Computed values

Calculations on an isolated Mn adatom at the B-type step (triangular microfacet) on Al(111) with RPBE (remark: the adatom is metastable, as it's lower once it enters or rearranges the surface) yield an adatom energy at the step bottom relative to the terrace of -0.899 eV. Calculations on a single In adatom on bare β-Mo2N(001) (unreacted with the surface) with RPBE (remark: the same calculation in r2SCAN+rVV10 missed its lab check) yield an adsorption energy relative to the isolated gas-phase atom (positive = exothermic) of 2.19 eV.